Calculated properties

We ran PBEsol on C substituting for N (site 1 of 6) in YSc2In3N6 [P3m1] (1 in 18) and found that its calculated widest gap near the Fermi level is 1.119 eV and its calculated gap between filled and empty levels is 0.000 eV.